Calculations on bare Ir(111) following oxygen adsorption, 5.2 × 10¹⁴ cm⁻² O added (0.76 nm² supercell) with r2SCAN+rVV10 (remark: from a provisional projection) yield a mean ICOHP of the intact back bonds to Ir before the modification (surface Ir bonded to 1 O of the added atoms) of -1.53 eV and a mean ICOHP of the intact back bonds to Ir after the modification (surface Ir bonded to 1 O of the added atoms) of -1.39 eV.